Computed values

With DFT-r2SCAN, we obtain for cubic BN (F-43m) with Ge on 6.25% of the N sites (5.3×10²¹ cm⁻³) (periodic array of neutral dopants, at the undoped r2SCAN lattice, site symmetry -43m, no spin-orbit coupling) (remark: not checked against measurements; another form is close in energy, and other methods may prefer it; its carriers are neither clearly free nor bound; the valence band edge is ill-defined) a calculated mean position of the minority-spin Ge p level in the band gap with respect to the valence band top of 1.85 eV, a calculated onset of the minority-spin Ge p-derived gap state above the VBM of 1.46 eV, a calculated E_top(Ge p, minority spin, in gap) − E_VBM of 2.33 eV, an occupation of the in-gap Ge p level in the minority-spin channel of 70 % and a share on Ge of the minority-spin Ge p level in the gap of 35 %.